## Co3 Cs2 F12 Hf1 in R-3m
PBE+U results
largest spin moment on one atom: 2.790 μB

## Li1 O6 Os2 Rb2 in R-3
PBE results
largest spin moment on one atom: 0.245 μB

## Ba1 Co1 F4 in Cmc2_1
LDA results
largest spin moment on one atom: 2.649 μB
measured: ordered moment 3.4 μB (for Co, 4.7 K)

## VSSe, sheet, on the lattice of TiSSe
HSE06 results
largest spin moment on one atom: 1.285 μB